formula, symmetry, system, functional, remark, result, experiment
ordered W0.5Mo0.5Te2, -, "substitutional bismuth on the molybdenum site in a sheet, 1 in 6", r²SCAN, -, density of states within about 0.4 eV of the Fermi level 0.290 states/eV per atom, -
YAl2Ge2, "P-3m1, trigonal", "(11-20) facet, 4.2 Å film", LDA, doubtful: it includes the strain energy of another functional's geometry, surface energy 1.15 J/m², -
rock-salt HfC, Fm-3m, -, LDA, -, Poisson's ratio (Hill average) 0.203; longitudinal speed of sound in a polycrystal 6.359 km/s; transverse speed of sound in a polycrystal 3.883 km/s; elastic Debye temperature 557.7 K, "Poisson's ratio 0.18 (298 K), Debye temperature 461 K (NaCl type, 298 K, diffraction, X-ray Debye-Waller factors)"
In2Si2O7, C2/m, "(110) surface, 10.5 Å film", PBE, -, mean distance to the nearest neighbour 1.736 Å; distance between the film's outermost nuclei 9.620 Å; shortest distance between two atoms 1.629 Å, -
CoNiGe2, "Pmn21, orthorhombic", "(100) facet, 5.1 Å film", SevenNet-0 (machine-learned potential), -, surface energy 1.29 J/m², -
ZnTe, F-43m, "(110) surface, 19.3 Å film", HSE06@PBE, -, electron affinity 3.15 eV, ZnTe (F-43m): electron affinity 3.5 eV (approximate value)
alpha-PbO, -, -, WC, doubtful: it includes the strain energy of another functional's geometry, formation energy -1.12 eV per atom, "formation enthalpy -219 kJ/mol (litharge (red), 298.15 K)"
WSSe, "P-3m1, trigonal", "sheet, 1 layer", optB88-vdW, doubtful: it includes the strain energy of another functional's geometry, formation energy -0.67 eV per atom, -
In2Ga2P3Bi, "Cm, monoclinic", "substitutional tin on the indium site (next to 4 P), 25% Sn", PBEsol, -, density of states within about 0.4 eV of the Fermi level 0.209 states/eV per atom, -
hcp Re, "P63/mmc, hexagonal", "(11-20) facet, 9.7 Å film", r²SCAN, -, density of states within about 0.2 eV of the Fermi level 0.664 states/eV per atom, -
GePb2SiC3Sn, "P1, triclinic", -, PET-OMAD-S (machine-learned potential), -, volume 17.9 Å³ per atom, -
ordered In0.75Al0.25N, "Pm, monoclinic", -, HSE06@PBE, -, calculated band gap 1.39 eV, -